DFT results

Mn₂ZnAs₂ [P3̄m1, #164] by PBE → enthalpy of formation 0.03 eV atom⁻¹